We ran DFT-LDA on cubic NaAg3Li4S4 (space group P-43m, #215) (+2% biaxial strain in (001), no Poisson relaxation) and found that its calculated energy gap is 1.00 eV. We ran HSE on cubic PbS (space group Fm-3m, #225) (fixed BaS cell) and found that its calculated lowest direct band-gap energy E_dir is 1.532 eV. Measurements on unstrained PbS (rocksalt, Fm-3m) find a smallest direct gap of 0.41 eV (300 K).